Simulation summary

monoclinic Sr₂Ni₆Sn (space group #12), -0.5% uniaxial strain along [100] by MGGAC -> near-Fermi-level density of states (DOS, window half-width ≈ 0.2 eV) 0.792 states/eV per atom
rhombohedral Ga₄SbBi₃ (space group #160) by HSE06 hybrid DFT -> near-Fermi-level density of states (DOS, window half-width ≈ 0.2 eV) 0.021 states/eV per atom
monoclinic Hf₂PtGe (space group #11) by HISS -> near-Fermi-level density of states (DOS, window half-width ≈ 0.2 eV) 0.388 states/eV per atom
orthorhombic In₂BSbAs₂ (space group #44), -1% uniaxial strain along [100] by DFT (PBEsol) -> near-Fermi-level density of states (DOS, window half-width ≈ 0.2 eV) 0.159 states/eV per atom, E_strained − E_unstrained 0.512 meV per atom, uniaxial stress (+ tensile, − compressive) -0.530 GPa